According to SevenNet-0 (machine-learned potential), HfZr3Si4 (Pm) has an incompressibility of 141 GPa.
At the MEAM (force field) level, PdNi6 (Immm) shows an incompressibility of 187 GPa.
At the EAM (force field) level, PtAg (P4/mmm) shows an incompressibility of 192 GPa.
At the DFT-PBE level, Mg3CdO4 (P2/m) (on the lattice of Mg3ZnO4) shows an incompressibility of 208 GPa.
According to DFT-PBEsol, TiSiC2 (R3m) has an incompressibility of 189 GPa.
According to DFT-PBEsol, Na2Zn2CSe (P4mm) has an incompressibility of 28 GPa.
At the SevenNet-l3i5 (machine-learned potential) level, Cd4SSeTe2 (P4/mmm) shows an incompressibility of 58 GPa.
At the MACE-MPA-0 (machine-learned potential) level, Ti2MnCN2 (P3m1) shows an incompressibility of 172 GPa.
According to SevenNet-l3i5 (machine-learned potential), TaTi2MoCN3 (P3m1) has an incompressibility of 247 GPa.
According to SevenNet-l3i5 (machine-learned potential), La3AlO6 (R32) has an incompressibility of 112 GPa.
At the DFT-PBEsol level, CdFeO2 (P4/mmm) (in the unit cell of MgCdO2) shows an incompressibility of 164 GPa.
At the GFN1-xTB (tight binding) level, PbSi5N8 (Pm) shows an incompressibility of 145 GPa.